First-principles data

1. O2 adsorbed on GaN(0001), with three Cl for every four top Ga atoms, coverage 0.95 per nm², intact: r2SCAN+rVV10 (remark: the slab has an unscreened polarization field) distortion energy of the surface on adsorption 0.00 eV, E_def(adsorbate) 0.00 eV, E_int between the deformed adsorbate and surface -0.11 eV, nonlocal dispersion contribution to the adsorption energy -0.08 eV, change in zero-point vibrational energy on adsorption 0.01 eV, highest harmonic ν̃ of the adsorbate 1623 cm^-1
2. XeF₂ adsorbed on Si(100)-(2×1) with one NH₂ and one H per dimer, all NH₂ on the same side of the row, adsorbed without dissociation, 0.85/nm²: r2SCAN+rVV10 (remark: at best metastable, as a reacted form is lower in r2SCAN+rVV10) distortion energy of the surface on adsorption 0.07 eV, E_def(adsorbate) 0.00 eV, E_int between the deformed adsorbate and surface -0.41 eV, nonlocal dispersion contribution to the adsorption energy -0.18 eV, change in zero-point vibrational energy on adsorption 0.01 eV, highest harmonic ν̃ of the adsorbate 521 cm^-1